First-principles data

We ran r²SCAN with HSE06 band edges on a vacant Se site in ordered ZnSe0.5S0.5 [No. 115] (in the growth regime where the defect forms most readily) (remark: further charges may be stable) and found that its defect formation energy at mid-gap is 2.05 eV.
When N on O's site in NaGaO2 [Pna21] (site 4a at 0.11 0.16 0.44, in the growth that favours it most) is calculated with r²SCAN with HSE06 band edges, the defect formation energy at mid-gap is 2.06 eV.
We ran DFT-r2SCAN on the Ca2 O6 Sc1 Ta1(010) surface [No. 11] (top layer Ca2O2, then 2 O, from the bulk band edges) and found that its ionisation energy is 4.53 eV.
When Cl on F's site in Ge3F8 [P21/c] (site 4e at 0.02 0.56 0.36) is calculated with r²SCAN+rVV10 with HSE06 band edges, the transition level ε(+2/0) measured from the VBM is 1.62 eV, the transition level ε(+2/0) measured down from the CBM is 4.26 eV, the transition level ε(0/-2) measured from the VBM is 3.51 eV and the transition level ε(0/-2) measured down from the CBM is 2.36 eV.
We ran r²SCAN with HSE06 band edges on Nb incorporated on the Mo sublattice in Lu2 Mo3 O12 [No. 60] (8d site (0.14, 0.39, 0.38)) and found that its PL FWHM (300 K, electron capture, initial charge 0) is 0.65 eV.
We ran DFT-r2SCAN on a dilute Se solute in TiCoAs [Pnma] (remark: it replaces As) and found that its solution enthalpy at the solid solubility limit is 0.93 eV and its solute misfit volume is 0.0 Å³ per solute atom.
When the ε-TiO(11-20) surface (top layer 2 O, then O and, on the other side, top layer 3 Ti, then O) is calculated with DFT-r2SCAN, the surface energy γ̄ (mean of top and bottom surfaces) is 1.86 J/m² and the mean tensile surface stress averaged over in-plane directions is 3.0 N/m.
We ran DFT-HSE06 on O incorporated on the N sublattice in C4 N4 Pt1 Rb2 [No. 74] (8i position, fractional coordinates 0.22, 0.25, 0.97) and found that its transition level ε(+1/0) measured from the VBM is 2.65 eV and its transition level ε(+1/0) measured down from the CBM is 0.84 eV.
When a vacant O site in topaz-type Al2GeO4F2 (Wyckoff site 4c, atomic coordinates 0.03, 0.25, 0.28) is calculated with DFT-HSE06 (remark: further charges may be stable), the transition level ε(+2/0) measured from the VBM is 2.52 eV and the transition level ε(+2/0) measured down from the CBM is 3.94 eV.
We ran DFT-HSE06 on O incorporated on the P sublattice in As1 P1 Si1 Zn1 [No. 9] and found that its transition level ε(+1/-1) measured from the VBM is 1.22 eV and its transition level ε(+1/-1) measured down from the CBM is 0.59 eV.
When F incorporated on the O sublattice in B1 K1 Na2 O3 [No. 59] (Wyckoff position 2b at (0.25, 0.75, 0.96)) is calculated with DFT-HSE06, the transition level ε(+1/0) measured from the VBM is 4.18 eV, the transition level ε(+1/0) measured down from the CBM is 0.50 eV, the transition level ε(0/-1) measured from the VBM is 4.43 eV and the transition level ε(0/-1) measured down from the CBM is 0.25 eV.
When N incorporated on the Se sublattice in Ag1 Au1 Se3 Te1 [No. 11] (atomic position 2e: 0.4, 0.25, 0.35) is calculated with r²SCAN+rVV10 with HSE06 band edges, the transition level ε(0/-1) measured from the VBM is 0.18 eV and the transition level ε(0/-1) measured down from the CBM is 0.05 eV.
We ran r²SCAN+U+rVV10 on the (20-1) surface of MnC2O4·2H2O [C2/c] (ending in 2 H over O and MnC2O4) and found that its half the trace of the surface stress tensor (tensile positive) is 0.4 N/m.
We ran r²SCAN+rVV10 on the Bi1 In3 Te2(001) surface [No. 139] (top layer Te, then In) and found that its half the trace of the surface stress tensor (tensile positive) is 1.2 N/m.
When the (11-1) surface of MgGa2F6 [C2/c] (ending in half a plane of Ga2F2 over Ga, from the bulk band edges) is calculated with DFT-r2SCAN, the electron affinity is 2.68 eV.
We ran DFT-r2SCAN on a chemically disordered alloy of SixW1−xC (x = 0.967) [No. 216] and found that its ΔEf is -0.23 eV atom⁻¹.
We ran DFT-HSE06 on the Co1 Ge1 Te1(001) surface [No. 61] (top layer Te, then Co, from the bulk band edges) and found that its electron affinity is 4.35 eV.
We ran r²SCAN with HSE06 band edges on antisite In on the Pt sublattice in Ge2 In6 O9 Pt1 [No. 225] and found that its transition level ε(+3/+2) measured from the VBM is 1.26 eV, its transition level ε(+3/+2) measured down from the CBM is 1.29 eV, its transition level ε(+2/+1) measured from the VBM is 1.37 eV, its transition level ε(+2/+1) measured down from the CBM is 1.17 eV, its transition level ε(+1/0) measured from the VBM is 1.86 eV and its transition level ε(+1/0) measured down from the CBM is 0.68 eV.
When the (110) surface of Cs2PoI6 [Fm-3m] (ending in half a plane of I over Cs2PoI2) is calculated with r²SCAN+rVV10, the change in distance of the outermost I atoms from the slab midplane on relaxation is -0.04 Å.
When F incorporated on the S sublattice in Al1 La3 Mg1 S7 [No. 173] (6c site (0.1, 0.58, 0.27), most favorable growth conditions for this defect) is calculated with r²SCAN with HSE06 band edges (remark: further charges may be stable), the E_f(q = +1, EF = E_VBM) is -1.48 eV and the E_f(q = -1, EF = E_VBM) is 4.57 eV.
As measured, AlF3 (R-3c) has a formation enthalpy of -1505 kJ/mol, or -3.9 eV/atom (298 K). We ran DFT-r2SCAN on α-AlF3 [No. 167] and found that its ΔEf is -3.87 eV atom⁻¹.
We ran DFT-r2SCAN on a Sc–Ti defect pair (Sc_Hf–Ti_Hf) in Hf1 O2 [No. 29] and found that its association energy for (Sc_Hf–Ti_Hf)[0] formed from Sc_Hf[0] + Ti_Hf[0] (positive means attraction) is 0.09 eV, its association energy for (Sc_Hf–Ti_Hf)[-1] formed from Sc_Hf[-1] + Ti_Hf[0] (positive means attraction) is 0.09 eV, its association energy for (Sc_Hf–Ti_Hf)[-2] formed from Sc_Hf[-1] + Ti_Hf[-1] (positive means attraction) is -0.12 eV and its association energy for (Sc_Hf–Ti_Hf)[-3] formed from Sc_Hf[-1] + Ti_Hf[-2] (positive means attraction) is -0.32 eV.
We ran DFT-HSE06 on a chemically disordered alloy of InxAl1−xSb (x = 0.489) [No. 216] and found that its band gap from the valence band maximum to the conduction band edge at L is 1.47 eV and its band gap from the valence band maximum to the conduction band edge near k = (0.39, 0.39, 0.39) is 1.53 eV.
When Mn1 Ta1 V1 [No. 63] is calculated with DFT-r2SCAN, the cell volume per atom is 13.8 Å3/atom.
We ran r²SCAN with HSE06 band edges on Si incorporated on the Ga sublattice in ordered GaSb0.5P0.5 [No. 122] (in the growth regime where the defect forms most readily) (remark: further charges may be stable) and found that its E_f(q = +1, EF = E_VBM) is -0.06 eV, its E_f(q = -1, EF = E_VBM) is 2.95 eV and its E_f(q = -2, EF = E_VBM) is 5.18 eV.
We ran DD-RSH-CAM on S vacancy in Y3CuSiS7 [P63] (site 6c at 0.11 0.58 0.74) (remark: further charges may be stable) and found that its transition level ε(+2/0) measured from the VBM is 1.65 eV and its transition level ε(+2/0) measured down from the CBM is 1.48 eV.
When N on O's site next to Zn on Ga's site in beta-Ga2O3 [C2/m] is calculated with DFT-HSE06, the association energy for EF = Ev + Eg/2 (positive means attraction) is 0.03 eV, the association energy for n-type limit, EF = Ec (positive means attraction) is -0.73 eV and the association energy for neutral pair from neutral constituents (positive means attraction) is 1.14 eV.
When Al incorporated on the Zn sublattice in O5 Se2 Zn1 [No. 60] is calculated with r²SCAN with HSE06 band edges, the transition level ε(+1/0) measured from the VBM is 2.76 eV and the transition level ε(+1/0) measured down from the CBM is 1.65 eV.
We ran r²SCAN with HSE06 band edges on a vacant Al site in Al1 Ga1 O3 [No. 155] and found that its ZPL energy for electron capture by the -2 charge state is 3.32 eV, its E_rel (e⁻ capture at q = -2) is 1.33 eV, its average phonon energy for electron capture in charge state -2 is 69 meV, its lower-bound estimate of the Huang–Rhys parameter S for electron trapping in charge state -2 is 19.4, its classical NMP barrier (e⁻ capture, initial charge state -2) is 0.74 eV and its vertical emission energy for radiative electron capture by the -2 state is 1.98 eV.
When a F–O defect pair (F_O–O_i) in hexagonal La2O3 [No. 164] is calculated with DFT-HSE06 (remark: the host may rearrange around F_O–O_i(0); a level of F_O(0) may be missing), the association energy for neutral pair from neutral constituents (positive means attraction) is 2.21 eV.
We ran DFT-HSE06 on the Mg1 O4 Zn1 Zr1(001) surface [No. 74] (top layer Zn, then 2 O, from the bulk band edges) and found that its ionisation energy is 7.00 eV.
We ran DFT-r2SCAN on the In1 Nd2 Ni2(100) surface [No. 127] (top layer half a layer of In, then Ni) and found that its half the trace of the surface stress tensor (tensile positive) is 0.8 N/m.